Computed values

Calculations on orthorhombic palladium disulfide [Pbca] with QSGW yield a QSGW direct band gap of 1.88 eV.